Simulation summary

Compound, Symmetry, Functional, Calculated bandgap [eV]
MoSnPb, "Ima2, orthorhombic", HSE06, 0.00